Calculated properties

We ran r2SCAN on the boron-hydrogen pair (B(In)–Hᵢ) in zinc blende indium phosphide (charge +1, C3v symmetry, local vibrational mode: the highest of 10, mainly a stretch of P-H) and found that its 1D anharmonic fundamental frequency along this mode is 2198 cm⁻¹, its ν_anh(0→2) is 4250 cm⁻¹, its anharmonic fundamental frequency with H replaced by D is 1607 cm⁻¹, its anharmonicity-corrected H/D isotopic wavenumber ratio is 1.368 and its (ν_anh − ν_harm)/ν_harm is -5.9 %.

We ran r2SCAN on the aluminum-hydrogen pair (Al(La)–Hᵢ) in hexagonal lanthanum oxide (#164) (charge +1, C1 but nearly Cs symmetry, local vibrational mode: the highest of 7, mainly a stretch of O-H) and found that its 1D anharmonic fundamental frequency along this mode is 3393 cm⁻¹, its ν_anh(0→2) is 6590 cm⁻¹, its anharmonic fundamental frequency with H replaced by D is 2507 cm⁻¹, its anharmonicity-corrected H/D isotopic wavenumber ratio is 1.353 and its (ν_anh − ν_harm)/ν_harm is -5.2 %.

When the scandium-hydrogen pair (Sc(Hf)–Hᵢ) in ferroelectric orthorhombic hafnium oxide (charge 0, C1 symmetry, local vibrational mode: the highest of 3, mainly a stretch of O-H) is calculated with r2SCAN, the 1D anharmonic fundamental frequency along this mode is 3448 cm⁻¹, the ν_anh(0→2) is 6717 cm⁻¹, the anharmonic fundamental frequency with H replaced by D is 2542 cm⁻¹, the anharmonicity-corrected H/D isotopic wavenumber ratio is 1.357 and the (ν_anh − ν_harm)/ν_harm is -4.8 %.